## BaPtIn6 intermetallic [P4/mmm, tetragonal]
DFT (r2SCAN) results
shear modulus: 27 GPa
Young's modulus (Y): 69 GPa

## ZrCuSiAs-type LaZnAsO [P4/nmm]
DFT (r2SCAN) results
shear modulus: 42 GPa
Young's modulus (Y): 106 GPa

## thiospinel CuIr2S4 [Fd-3m]
DFT (r2SCAN) results
shear modulus: 51 GPa
Young's modulus (Y): 134 GPa

## Ga2Si2O7 [P21/c, monoclinic]
r2SCAN+rVV10 results
shear modulus: 72 GPa
Young's modulus (Y): 182 GPa

## YZr4Ru5 intermetallic [P4/mmm, tetragonal]
DFT (r2SCAN) results
shear modulus: 81 GPa
Young's modulus (Y): 210 GPa

## cubic distrontium silicide [Fm-3m, cubic]
DFT (r2SCAN) results
shear modulus: 20 GPa
Young's modulus (Y): 49 GPa

## Ca2W3O8 [Cm]
r2SCAN+U results
shear modulus: 61 GPa
Young's modulus (Y): 161 GPa

## rhenium ditelluride [P-1, triclinic]
r2SCAN+rVV10 results
shear modulus: 26 GPa
Young's modulus (Y): 65 GPa